Within GGA-PBE, the (10-10) surface of hexagonal Li3P (space group P63/mmc) (7.3 Å film) is found to have an electron affinity of 3.4 eV.
Within PBEsol+D3(BJ), a sheet of LiBiCl4 (space group C2/m) (1 layer) is found to have an electron affinity of 4.6 eV.